Computed values

vdW-DF3-opt2 run on HfTiO [P2/m] finished: DOS near E_F (about ±0.4 eV) = 0.366 states/eV per atom